trigonal Li3Cd2InS4 (space group P-3m1) | HSE06 | calculated band gap: 1.96 eV
Mg7Mo5Rh8 (space group P4/mmm) | r2SCAN, from the optical spectrum | Drude plasma energy ħω_p: 4.62 eV
CrB-type HfAl | r2SCAN+rVV10 | ρ: 9.15 g/cm3 | energy relative to competing phases: 22 meV per atom | E_coh per atom: 5.67 eV/atom | N(EF): 0.50 per eV per atom; vs measured: density 8.97 g/cm³ (Bf type, powder, directly measured density)
ThRhC2 (space group Amm2) | r2SCAN | ΔEf: -0.38 eV/atom
spinel CdSc2Se4 | r2SCAN+rVV10 | ρ: 4.86 g/cm3 | energy relative to competing phases: -3 meV per atom | E_coh per atom: 4.56 eV/atom
LuNiGe3 (space group Cmmm) | r2SCAN, from the Fermi surface | average unscreened plasma frequency: 4.28 eV
orthorhombic ordered CuTe0.75Se0.25 (space group Pmm2) | r2SCAN+rVV10 | magnetization M: 0.00 μB/atom
tetragonal Mg2Pt (space group I4/mcm) | PBEsol | logarithmic average phonon frequency ω_log: 15.8 meV | twice the first moment of the Eliashberg function α²F(ω): 87 meV²
trigonal SrGaSiH (space group P-3m1) | an independent-particle absorption spectrum (r2SCAN+D3, shifted to HSE06's gap) (remark: by direct transitions alone, 0.20 eV above the indirect gap) | photon energy at which the absorption coefficient reaches 1 μm⁻¹: 0.91 eV
rhombohedral Tc4Fe2GeSb (space group R-3m) | r2SCAN | highest magnetic moment on any atom: 2.89 μB | Js: 0.00 T | abs(P(EF)): 0.0 % | energy of the lowest non-ferromagnetic order relative to the ferromagnetic state: -12 meV per magnetic atom
Li3F2 (space group P-3m1) | PBE | magnetization M: 0.00 μB/atom
gamma-LiFeO2 (space group I4_1/amd) | r2SCAN+U | highest magnetic moment on any atom: 3.96 μB | Js: 0.00 T | energy of the lowest non-ferromagnetic order relative to the ferromagnetic state: -176 meV per magnetic atom; vs measured: ordered moment 4.5 μB (tetragonal, for Fe, 77 K)
monoclinic IrPd6Pt9P2 (space group Cm) | r2SCAN | volume: 14.9 Å^3/atom
LiBe2F5 (space group C2221) | r2SCAN+rVV10 | calculated band gap: 9.04 eV
DySbOS2 (space group Pmn21) | HSE06 (remark: 4f levels left out) | calculated minimum direct band gap: 0.47 eV
orthorhombic SrCaSi (space group Pnma) | derived from G₀W₀@r2SCAN (with r2SCAN's spin-orbit coupling added) | calculated absolute deviation of the G0W0 bandgap with spin-orbit coupling from 0.95 eV: 0.05 eV
Pt2TeCl2 (space group Ibam) | PBE | magnetization M: 0.00 μB/atom
orthorhombic BaN2 (space group Pnma) | r2SCAN+D3 | ΔEf: -0.69 eV/atom; vs measured: BaN2 (C2/c): formation enthalpy -41 kcal/mol (298 K)
RbNaF2 (space group R-3m) | r2SCAN+rVV10 | ρ: 3.70 g/cm3 | energy relative to competing phases: 68 meV per atom | E_coh per atom: 3.81 eV/atom
Sr3As11P3 (space group P1) | r2SCAN+rVV10 | ρ: 4.36 g/cm3 | energy relative to competing phases: 115 meV per atom | E_coh per atom: 3.37 eV/atom
cubic RbLiSiF6 (space group F-43m) | r2SCAN (remark: without LO-TO splitting) | highest phonon wavenumber at q = 0 (without LO–TO splitting): 693 cm⁻¹
BaAuBi (space group P-6m2) | r2SCAN+rVV10 | ρ: 9.23 g/cm3 | energy relative to competing phases: 27 meV per atom | E_coh per atom: 3.75 eV/atom | N(EF): 0.09 per eV per atom
LiBiO2 (space group P2/c) | r2SCAN | electronic contribution to the dielectric constant from r2SCAN: 4.56
orthorhombic Na2SrZnSb2 (space group Pmc2_1) | r2SCAN+rVV10 | volume: 27.5 Å^3/atom
Li2ZnSb (space group F-43m) | r2SCAN+rVV10 | ρ: 4.51 g/cm3 | energy relative to competing phases: 295 meV per atom | E_coh per atom: 2.16 eV/atom | N(EF): 0.69 per eV per atom; vs measured: density 4.93 g/cm³ (CuHg2Ti type, Zn/Li disordered on two sites, X-ray diffraction)
hexagonal TlLaSe2 (space group P6_3/mmc) | r2SCAN+rVV10, averaged at 300 K | ⟨mh*⟩: 0.39 m0
hexagonal La3TiBi2Sb3 (space group P6_3/mcm) | a learned potential, Reuss's bound at 300 K, on a structure that the potential relaxed and DFT didn't | bulk modulus in the Reuss approximation at 300 K computed with a machine-learned force field: 61.5 GPa
monoclinic RuAsSe (space group P2_1/c) | r2SCAN+rVV10 with independent particles and HSE06's gap, where absorption reaches 1 per μm (remark: by direct transitions alone, 0.43 eV above the indirect gap) | photon energy at which the absorption coefficient reaches 1 μm⁻¹: 1.67 eV
orthorhombic Y6B7F6 (space group Amm2) | r2SCAN+rVV10 | second-largest principal plasma energy ħω_p as a fraction of the largest: 0.51
rhombohedral KSn3SbTe5 (space group R3m) | r2SCAN+rVV10 | volume: 33.3 Å^3/atom
L11 PtAg (space group R-3m) | linear response in PBEsol | λep: 0.19
monoclinic TiO(SeO4) (space group P2_1/c), gap: HSE06 | the Bethe-Salpeter equation (on r2SCAN's bands) | S1 exciton binding energy (BSE): 1.908 eV | splitting between the lowest singlet and the lowest bright exciton: 968 meV | splitting between the lowest singlet and the first non-dark singlet: 2 meV | total oscillator strength of the first bright excitonic transition: 0.35 per nm³ | lowest bright exciton oscillator strength for optimally polarised light: 1.0 per nm³ | singlet–triplet energy gap ΔEST: 167.3 meV